| Compound | Symmetry | Functional | Theoretical least direct gap [eV] | Theoretical band gap with spin-orbit coupling [eV] |
|---|---|---|---|---|
| monoclinic O₃SiSn | P2/c, monoclinic | r2SCAN | 2.83 | 2.82 |